Computed values

Compound, Space group, System, Method, Remark, Total energy with respect to the R3 configuration with 25% unlike-atom pairs [meV per atom]
Mg2GeSiO6, "R3, no. 146", R3 order with 75% unlike pairs, r2SCAN meta-GGA, doubtful: it includes the strain energy of another functional's geometry, 74.69
ScInGa2O6, "R3, no. 146", R3 order with 38% unlike pairs, DFT (PBEsol), -, 1.349